Computed values

We ran BLYP on Co5Pd [R32] (-3% uniaxial strain along [1-100], other dimensions held) and found that its N(E) within ~0.2 eV of EF is 0.867 states/eV per atom, its spin polarization P close to the Fermi level is -67.93 % and its maximum site-projected spin moment is 1.649 Bohr magnetons.
We ran PBE+D3(BJ) on orthorhombic Cd2SeSO8 [Amm2, no. 38] and found that its V/N is 14.0 Å^3/atom.
We ran vdW-DF-cx on cubic CsSnCl3 [Pm-3m, no. 221] and found that its Hill-averaged Poisson ratio is 0.306, its longitudinal sound velocity vl (polycrystalline) is 3.458 km s⁻¹, its transverse elastic wave velocity in the polycrystal is 1.828 km s⁻¹ and its Debye temperature ΘD from the average sound velocity is 186.4 K.
We ran GGA-PBE on monoclinic Fe2MnNi [P2/m, no. 10] (cell parameters taken from Fe2PtNi) and found that its net magnetic moment μ is 2.32 μB per atom.